First-principles data

G0W0@r²SCAN (with r²SCAN's spin-orbit coupling added) run on SnTl4S4 [C2/m] finished: calculated least direct gap by G0W0 with spin-orbit coupling = 1.35 eV, calculated excess of the least direct gap over the band gap by G0W0 with spin-orbit coupling = 0.07 eV